Crystal; Symmetry; Method; Remark; Result; experimental value
Fe2Ta3Si; C2; r²SCAN; -; atomic volume 14.4 Å^3/atom; -
MnFeB; P4/mbm; r²SCAN; -; "rigidity modulus 155 GPa; Young's modulus of elasticity 359 GPa"; -
Pt2Se; P2_1/m; r2SCAN+rVV10; -; "crystal density 14.31 g/cc; energy above the convex hull of competing phases 81 meV atom⁻¹; cohesive energy Ec 5.17 eV/atom; Fermi-level density of states 0.76 per eV per atom"; -
Sn3O4; C2/m; r2SCAN+rVV10; -; magnetization M 0.00 μB/atom; -
(0001)-oriented Sn9Au6Li surface; P3m1; r²SCAN; -; surface energy 0.40 J/m²; -
InSi; P-3m1; r²SCAN; -; formation energy from the elements 0.01 eV/atom; -
zinc-blende BeS; -; diffusion Monte Carlo on cohesion (with LDA's fixed nodes, against r2SCAN); -; ΔE_coh (DMC − DFT) -0.20 eV/atom; -
OsFe3O7; P-1; r2SCAN+U; -; "rigidity modulus 85 GPa; Young's modulus of elasticity 223 GPa"; -
Sb4Po4SeS; P2/m; r2SCAN+D4; -; "rigidity modulus 19 GPa; Young's modulus of elasticity 47 GPa"; -
FeSc2Te4; C2/m; r2SCAN+rVV10; -; atomic volume 26.7 Å^3/atom; -
InGe3N5; Pna2_1; r²SCAN; -; atomic volume 13.3 Å^3/atom; -
Ga3CoCr5; I4mm; r²SCAN; -; "rigidity modulus 84 GPa; Young's modulus of elasticity 200 GPa"; -
(10-11)-oriented Ta2Zr3N4 surface; P6_3/mmc; GGA-PBEsol; -; work function 3.24 eV; -
CdAl2SnAs4; Pmn21; AMSET (on r2SCAN's bands); -; "μe in the photovoltaic cell 879.9 cm2/V·s; μh in the photovoltaic cell 178.7 cm2/V·s"; -
Ga2Co; P4/mmm; r²SCAN; the magnetic order is undecided; "maximum magnetic moment on an individual atom 0.13 μB; μ0M 0.04 T; abs((N_↑ − N_↓)/(N_↑ + N_↓)) at EF 5 %; energy gain of the FM state over the most stable alternative spin configuration 1 meV per magnetic atom"; -
Ba3N2; R-3c; r²SCAN; -; "crystal density 5.51 g/cc; cohesive energy Ec 3.64 eV/atom"; Ba3N2 (phase not stated): density = 4.78 g/cm³ (298 K)